DFT results

atomic hydrogen adsorbed on iridium (111) with chlorine preadsorbed at 7.8 atoms/nm², periodic surface cell of 1.03 square nanometres / rev-vdW-DF2 (remark: the search may have missed a lower arrangement of the layer) / shortest H–Ir bond length between adsorbate and surface 1.59 Å